{"formula": "formation of Ru(SiH2Cl)Cl3 from RuCl4 and SiH2 via gas-phase insertion", "xc": "ωB97X-D3(BJ)", "Ru-Cl distance (broken bond, in the product) [Å]": 3.45, "Ru-Cl Mayer bond order (broken bond, in the product)": 0.06, "Ru-Si distance (new bond in the product) [Å]": 2.33, "Ru-Si Mayer bond order (new bond in the product)": 0.93, "Si-Cl distance (new bond in the product) [Å]": 2.05, "Si-Cl Mayer bond order (new bond in the product)": 1.14}